Simulation summary

With HSE06 hybrid DFT, we obtain for a neutral vacant gallium site in Sc2CoGa (No. 123) (32-atom cell, chemical potentials of the pure elements) (remark: doubtful: it includes the strain energy of another functional's geometry) a defect formation energy of 2.04 eV.
Calculations on a neutral S interstitial in Sb2STe2 (Cm) (30-atom cell, from the pure elements) with rev-vdW-DF2 yield a defect formation energy of 1.02 eV.
With HSE06 hybrid DFT, we obtain for a Ti7Rh(100) slab (No. 71) (7.7 Å slab) a density of states within about 0.2 eV of the Fermi level of 0.702 states/eV per atom.
With DFT (PBEsol), we obtain for Fe2Pd3Au (No. 123) a net moment of 1.14 μB/atom.
Calculations on an Au2Cu3Al2(001) slab (No. 12) (6.3 Å slab) with r2SCAN meta-GGA yield a work function of 4.32 eV.
With HSE06 hybrid DFT, we obtain for substitutional lead on the tin site in ordered Sn0.125Ge0.625Si0.25 (No. 25) (substitution level 1/4) a theoretical widest gap near the Fermi level of 0.477 eV and a theoretical gap between filled and empty levels of 0.477 eV.
With HSE06 hybrid DFT, we obtain for HgGeSe (No. 156) a density of states within about 0.4 eV of the Fermi level of 0.186 states/eV per atom.
With DFT-LDA, we obtain for the (001) surface of CoGaGe (P4/nmm) (10.9 Å film) (remark: doubtful) a spin polarisation near the Fermi level of 23.00 %.
Calculations on Co2HfGe2 (Fmmm) with optB88-vdW yield a density of states within about 0.4 eV of the Fermi level of 0.682 states/eV per atom.
Calculations on a neutral vacant nitrogen site in MgY3N (No. 221) (40-atom cell, chemical potentials of the pure elements) with DFT (PBEsol) yield a defect formation energy of 4.03 eV.
Calculations on a neutral Ti vacancy (11-fold site) in Ti5GeSi2 (Fmmm) (32-atom cell) with r2SCAN+SOC yield a density of states within about 0.4 eV of the Fermi level of 0.968 states/eV per atom.
Calculations on Rh6Sn6SbS5 (No. 1) (widely separated impurity pair) with DFT-LDA yield a theoretical gap between filled and empty levels of 0.000 eV.
With rev-vdW-DF2, we obtain for the (100) surface of Nb6WRh (I4/mmm) (4.6 Å film) a work function of 4.67 eV.
With mBEEF, we obtain for an ordered Hg0.5Zn0.5S(11-20) slab (No. 160) (7.9 Å slab) an electron affinity of 4.50 eV.
Calculations on ScCoH3 (No. 63) with PET-OMat-S (machine-learned potential) (remark: without LO-TO splitting) yield a top optical phonon of 1669 cm-1.
With DFT (PBEsol), we obtain for CrCo5 (No. 38) (remark: doubtful) a longitudinal speed of sound in a polycrystal of 6.745 km/s, a transverse speed of sound in a polycrystal of 3.803 km/s and an elastic Debye temperature of 579.3 K.
With HISS, we obtain for a ZnAs2(001) slab (No. 96) (9.7 Å slab) an electron affinity of 3.32 eV.
Calculations on Ti6CoCu5 (No. 12) with DFT-LDA yield a theoretical band gap of 0.00 eV.
Calculations on Ba2Y2Te3SeH2 (No. 69) with HSE06 hybrid DFT yield an energy of formation of -1.53 eV/atom.
Calculations on pyrite-type RuO2 with HSE03 yield a density of states within about 0.4 eV of the Fermi level of 0.319 states/eV per atom.
With r2SCAN meta-GGA, we obtain for a neutral iodine antisite on the vanadium site in a sheet of MgVI4 (36-atom cell, chemical potentials of the pure elements) a defect formation energy of 4.29 eV.
With HSEsol, we obtain for a free-standing 2D crystal of Pd5SnSe2 (No. 139) (layer count 2) a density of states within about 0.2 eV of the Fermi level of 0.359 states/eV per atom.
Calculations on Pd4Pt2Ge3 (Amm2) with DFT (PBEsol) yield a density of states within about 0.4 eV of the Fermi level of 0.229 states/eV per atom, a shear modulus (Hill average) of 49.21 GPa, a Young's modulus (Hill average) of 136.0 GPa, a highest zone-centre vibration of the computed cell of 247.5 cm⁻¹, a Poisson's ratio (Hill average) of 0.382 and a longitudinal speed of sound in a polycrystal of 4.497 km/s.
Calculations on a neutral magnesium antisite on the silver site in Mg4Ag3 (No. 148) (28-atom simulation cell) with r2SCAN meta-GGA yield a mean outward shift of the defect site's first shell of neighbours of 0.027 Å and a largest shift of a host atom of 0.140 Å.